Calculated properties

DFT (PBE) predicts that MoWGe<sub>2</sub>Si<sub>2</sub> (Amm2) has a formation energy of -0.20 eV/atom.
PBE+D3(BJ) gives ReMo$_3$S$_8$ (Imm2) a formation energy of -0.86 eV/atom.
WC gives LaBiGa2O6 (P4/mmm) (remark: doubtful: it includes the strain energy of another functional's geometry) a formation energy of -2.04 eV/atom.
DFT (PBE) predicts that NbTaK<sub>2</sub>S<sub>6</sub> (Fm-3m) has a formation energy of -0.97 eV/atom.
PET-OMat-S (machine-learned potential) gives Ba<sub>2</sub>Mn<sub>2</sub>Sb<sub>3</sub>Bi (Immm) a formation energy of -0.45 eV/atom.
r2SCAN meta-GGA predicts that Mo<sub>3</sub>TiCN<sub>3</sub> (P3m1) has a formation energy of -0.77 eV/atom.
r2SCAN meta-GGA predicts that YAlO3 (Imma) has a formation energy of -3.62 eV/atom. In the lab, YAlO3 (perovskite, Pnma) shows a formation enthalpy of -1813.4 kJ/mol, or -3.7589 eV/atom (298 K).
PET-MAD-S 1.6 (machine-learned potential) gives Nb3V2CN4 (Amm2) a formation energy of -1.14 eV/atom.
r2SCAN meta-GGA gives AlInCdO<sub>4</sub> (R3m) (remark: doubtful: it includes the strain energy of another functional's geometry) a formation energy of -2.15 eV/atom.
DFT (PBE) gives MoTiN<sub>2</sub> (P-6m2) (remark: doubtful: it includes the strain energy of another functional's geometry) a formation energy of -0.94 eV/atom.
DFT (PBE) gives TaVSi<sub>2</sub> (Immm) (remark: doubtful: it includes the strain energy of another functional's geometry) a formation energy of -0.24 eV/atom.
DFT-LDA gives CrVTaC (P-3m1) a formation energy of -0.10 eV/atom.
MACE-MPA-0+D3(BJ) (machine-learned potential) predicts that cesium hexachlorobismuthate(III) (Cs<sub>3</sub>BiCl<sub>6</sub>) (Fm-3m) has a formation energy of -1.82 eV/atom.
SevenNet-l3i5 (machine-learned potential) predicts that N2OBr (R-3m) (remark: doubtful: it includes the strain energy of another functional's geometry) has a formation energy of 1.90 eV/atom.
vdW-DF-cx gives ZnSnN2 (P-6m2) a formation energy of 0.60 eV/atom.
r²SCAN+rVV10 gives Nb<sub>4</sub>Li<sub>2</sub>O<sub>11</sub> (C2/m) a formation energy of -2.77 eV/atom.
MACE-MPA-0 (machine-learned potential) predicts that Ni<sub>6</sub>MoNb (P-6m2) has a formation energy of -0.16 eV/atom.
MACE-MPA-0 (machine-learned potential) predicts that Ga<sub>6</sub>P<sub>5</sub>As (P3m1) has a formation energy of -0.42 eV/atom.
r2SCAN meta-GGA gives Nb2WVO8 (Cmm2) a formation energy of -2.66 eV/atom.
DFT-LDA predicts that GaInSe<sub>2</sub> (P-6m2) has a formation energy of -0.50 eV/atom.
PBE+D3(BJ) gives zinc-blende ZnSe a formation energy of -0.66 eV/atom. As measured, ZnSe (F-43m) has a formation enthalpy of -39.9 kcal/mol.
r2SCAN meta-GGA predicts that Hf3NbO8 (Cmmm) has a formation energy of -3.51 eV/atom.
MS2 predicts that SnSi<sub>5</sub>Ge<sub>6</sub> (P3m1) (remark: doubtful: it includes the strain energy of another functional's geometry) has a formation energy of 0.08 eV/atom.
DFT (PBE) predicts that CoCr<sub>2</sub>B<sub>2</sub> (Pnma) has a formation energy of -0.12 eV/atom.
DFT (PBE) gives GaSr<sub>2</sub>AsN<sub>4</sub> (P4mm) (remark: doubtful: it includes the strain energy of another functional's geometry) a formation energy of -0.46 eV/atom.
PET-OMAD-S (machine-learned potential) predicts that MoWTaP<sub>3</sub> (P-6m2) has a formation energy of -0.75 eV/atom.
DFT (PBE) predicts that CrBrCl (P4/nmm) has a formation energy of -0.42 eV/atom.
MACE-MPA-0 (machine-learned potential) predicts that IrNi (Fd-3m) has a formation energy of 0.05 eV/atom.
PET-OMAD-S+D3(BJ) (machine-learned potential) gives Sn<sub>3</sub>S<sub>2</sub>Se<sub>4</sub> (P3m1) (remark: doubtful: it relaxed to a cell whose proportions differ from the given one's by over 8%) a formation energy of -0.43 eV/atom.
DFT (PBEsol) predicts that Zn<sub>2</sub>ScTe<sub>3</sub>F (P-6m2) has a formation energy of -1.02 eV/atom.
LAK predicts that Sn<sub>3</sub>Cu<sub>5</sub>Ni<sub>4</sub> (P3m1) (remark: doubtful: it includes the strain energy of another functional's geometry) has a formation energy of 0.08 eV/atom.
PBE+D3(BJ) predicts that PtNbS<sub>2</sub>Se<sub>2</sub> (P2/m) has a formation energy of -0.54 eV/atom.